Crystal, Symmetry, Theory, Hill-averaged shear modulus G_H [GPa], VRH Young's modulus [GPa], Single-crystal elastic constant C11 [GPa], Single-crystal elastic constant C12 [GPa], Single-crystal elastic constant C13 [GPa], Single-crystal elastic constant C33 [GPa]
FeCo2Pt, P4/mmm, SevenNet-l3i5 (machine-learned potential), 104.4, 276.5, 403.9, 167.7, 225.6, 322.8